Computed values

ordered Hf0.5Zr0.5O2 [#7], complex formed by an Al-for-Hf substitution and a Sc-for-Hf substitution (Al(Hf)–Sc(Hf)), polar orthorhombic phase, Hf and Zr in alternate (001) planes, charge -1, spin 1/2, about C1 symmetry, nucleus: Zr with 7 O at 2.02 to 2.33 Å, 2.33 Å from the atom with the most spin
functional: DFT-HSE06
remark: this charge is never the stable one; the isotropic part is numerically unsure by about 3 MHz; the isotropic part lacks core polarization
smallest-magnitude principal value of the ⁹¹Zr hyperfine tensor: 4.19 MHz
zirconium-91 principal hyperfine coupling (intermediate in magnitude): 5.34 MHz
largest-magnitude principal value of the ⁹¹Zr hyperfine tensor: 5.78 MHz

monoclinic zirconia [#14], Y-for-Zr substitution (Y(Zr)), charge 0, spin 1/2, about C1 symmetry, nucleus: Zr with 7 O at 2.06 to 2.19 Å, 2.19 Å from the atom with the most spin
functional: DFT-HSE06
remark: a lower, rearranged state exists; the isotropic part is numerically unsure by about 3 MHz; the isotropic part lacks core polarization
smallest-magnitude principal value of the ⁹¹Zr hyperfine tensor: 9.01 MHz
zirconium-91 principal hyperfine coupling (intermediate in magnitude): 9.92 MHz
largest-magnitude principal value of the ⁹¹Zr hyperfine tensor: 11.1 MHz